{"compound": "zinc-blende GaP", "space_group": "F-43m", "system": "interstitial H, charge -1, no free-carrier scattering, 1e20 defects/cm³", "method": "HSE06 (partly with r²SCAN force constants) + T-matrix and Boltzmann transport", "remark": "the same calculation in r2SCAN missed its lab check on dopants that give free carriers; the defect's scattering is probably a little low", "average inverse relaxation time for phonon-defect scattering at 0.5 THz (force-constant change ΔK only) [ns⁻¹]": 0.014, "average inverse relaxation time for phonon-defect scattering at 1 THz (force-constant change ΔK only) [ns⁻¹]": 0.30, "average inverse relaxation time for phonon-defect scattering at 1.5 THz (force-constant change ΔK only) [ns⁻¹]": 4.3, "average inverse relaxation time for phonon-defect scattering at 2 THz (force-constant change ΔK only) [ns⁻¹]": 180, "average inverse relaxation time for phonon-defect scattering at 3 THz (force-constant change ΔK only) [ns⁻¹]": 55}
{"compound": "3C-SiC", "space_group": "F-43m", "system": "oxygen replacing carbon (O_C), [defect] = 1×10²⁰ cm⁻³, q = +2, ignoring scattering from mobile carriers", "method": "PBEsol (partly with r²SCAN force constants) + T-matrix and Boltzmann transport", "remark": "the same calculation in r2SCAN missed its lab check on dopants that give free carriers; the defect's scattering is probably a little low", "average inverse relaxation time for phonon-defect scattering at 2 THz (force-constant change ΔK only) [ns⁻¹]": 0.13, "average inverse relaxation time for phonon-defect scattering at 3 THz (force-constant change ΔK only) [ns⁻¹]": 0.85, "average inverse relaxation time for phonon-defect scattering at 4 THz (force-constant change ΔK only) [ns⁻¹]": 4.2, "average inverse relaxation time for phonon-defect scattering at 6 THz (force-constant change ΔK only) [ns⁻¹]": 140, "average inverse relaxation time for phonon-defect scattering at 8 THz (force-constant change ΔK only) [ns⁻¹]": 72, "average inverse relaxation time for phonon-defect scattering at 12 THz (force-constant change ΔK only) [ns⁻¹]": 110}